A Mo atom occupying a Ti lattice site in HfZrTi2N4 (P4/mmm) (substituted fraction x = 1/8) was studied in optB88-vdW (remark: doubtful: it includes the strain energy of another functional's geometry), where its energy of substitution equals 2.95 eV.
Within r2SCAN, a Bi atom occupying a Mo lattice site in Mo2GaC MAX phase (substituted fraction x = 1/16) is found to have an energy of substitution of 4.50 eV.
A Sc atom occupying a Mg lattice site (site 3 of 3) in Mg5P8 (C2/m) (substituted fraction x = 1/10) was studied in HSE06, where its energy of substitution equals -1.06 eV.
Within PBEsol, Ir substituting for Al in ZnAl2O4 spinel (Fd-3m) (1 in 8) is found to have an energy of substitution of 6.82 eV.
A Ca atom occupying a K lattice site in KLaTa2O6 (Fm-3m) (substituted fraction x = 1/4) was studied in PET-OMat-S (machine-learned potential), where its energy of substitution equals -0.22 eV.
Within r²SCAN+D3(BJ)+SOC, Br substituting for S in AgCuS (Cmcm) (1 in 8) (remark: doubtful: it includes the strain energy of another functional's geometry) is found to have an energy of substitution of 1.52 eV.
As substituting for Cu in Cu2ZnSnS4 (I-42m) (1 in 10) was studied in r2SCAN, where its energy of substitution equals 3.19 eV.
Within SOGGA, As substituting for S in Cd3SSe2 (Cc) (1 in 6) (remark: doubtful: it includes the strain energy of another functional's geometry) is found to have an energy of substitution of 2.30 eV.
Within rMS-RPBEl, an Ag atom occupying a Sn lattice site (site 1 of 2) in MgPbSnS3 (P3m1) (substituted fraction x = 1/8) (remark: doubtful: it includes the strain energy of another functional's geometry) is found to have an energy of substitution of 0.65 eV.
Within PBEsol, Cl substituting for S (site 2 of 5) in Hf2Sn2S5Se3 (Pm) (1 in 10) (remark: doubtful: it includes the strain energy of another functional's geometry) is found to have an energy of substitution of -0.17 eV.
Sb substituting for Ge in Zr4Co7Ge6 (Im-3m) (1 in 12) was studied in MS0 (remark: doubtful: it includes the strain energy of another functional's geometry), where its energy of substitution equals 1.02 eV.
Within PBEsol, an As atom occupying a S lattice site in Zn5SSe3Te (R3m) (substituted fraction x = 1/4) is found to have an energy of substitution of 1.76 eV.
Within rev-vdW-DF2, Au substituting for Ag in Pt3Ag (P-6m2) (1 in 9) (remark: doubtful: it includes the strain energy of another functional's geometry) is found to have an energy of substitution of 0.04 eV.
A Br atom occupying a Se lattice site (next to 3 Ca and 3 La) in Ca2LaSe3 (P-3m1) (substituted fraction x = 1/12) was studied in PBEsol, where its energy of substitution equals 0.85 eV.
A K atom occupying a Sr lattice site in SrRuRhP2 (I-4m2) (substituted fraction x = 1/5) was studied in PBEsol, where its energy of substitution equals 1.35 eV.
A Ru atom occupying an Ir lattice site in Ti5TaIr2 (P-4m2) (substituted fraction x = 1/8) was studied in MACE-MPA-0 (machine-learned potential), where its energy of substitution equals 1.08 eV.